- alpha-Al2O3 [R-3c], vacancy of O next to a vacancy of O, charge -1, spin 1/2, about Ci symmetry, nucleus: Al with 6 O at 1.84 to 1.98 Å, 5.52 Å from the atom with the most spin, mean of 2 alike: PBEsol on HSE06 geometries quadrupole coupling constant CQ(²⁷Al) 2.44 MHz, net spin within the atom's Voronoi cell 0.004 electrons
- wurtzite AlN [P63mc], Si on N's site, charge +1, spin 1, about Cs symmetry, nucleus: Al with 4 N at 1.86 to 2.27 Å and 1 Si at 2.41 Å, 2.41 Å from the atom with the most spin: DD-PBE0 on HSE06 geometries quadrupole coupling constant CQ(²⁷Al) 15.2 MHz, net spin within the atom's Voronoi cell 0.111 electrons